First-principles data

1. PtNiSi2 [Pmc21], at 5 GPa: r2SCAN volume per atom 13.1 Å³/atom